Calculated properties

DFT-PBEsol predicts that PdNiCuGa (I-4m2) has an intrinsic resistivity at 300 K of 4.2 uOhm cm.
PET-OMAD-S (machine-learned potential) predicts that Ge3Pb2Si3 (Cm, #8) has a heat of formation of 0.25 eV per atom.
DFT (r2SCAN) gives SrAgZnAl2 (Imm2) an average volume per atom of 21.5 Å3/atom.
DFT-PBEsol gives Sr2ScIn3O8 (Cm) a heat of formation of -2.35 eV per atom.